Ti3MoRu4 [P4/mmm] was studied in HSE06, where its N(E) within ~0.2 eV of E_F equals 0.358 states/eV per atom.